Simulation summary

| crystal | symmetry | case | functional | result |
|---|---|---|---|---|
| CuBe2GaTe4 | I-42m, tetragonal | H_i | r²SCAN, against HSE06's band edges | defect's donor level, below the conduction-band bottom 1.07 eV; defect's acceptor level, above the valence-band top 0.55 eV; defect's deepest level, from the nearer band edge 0.55 eV; formation energy of interstitial H⁺ at the valence-band top 1.51 eV |
| Co2ScAl3O8 | R-3m | - | r²SCAN+U | formation energy -2.88 eV per atom |
| MgBeTe2 | I-42d, tetragonal | - | DFT-HSE06 | calculated least direct gap 2.90 eV; calculated band gap with spin-orbit coupling 2.62 eV |
| KLuO2 | R-3m, rhombohedral | (10-14)-oriented surface | DFT-r2SCAN | ionization potential 3.83 eV |
| W35C37 | Cm, monoclinic | - | DFT-r2SCAN | volume 10.4 Å³ per atom |
| Hf2Ni12P7 | P-6, hexagonal | - | DFT-r2SCAN | volume 11.7 Å³ per atom |
| Al5O8 | P63mc | - | DFT-r2SCAN | bulk modulus 200 GPa |
| ZrBe2C2 | P-3m1, trigonal | - | DFT-r2SCAN | shear modulus 201 GPa; Young's modulus 460 GPa |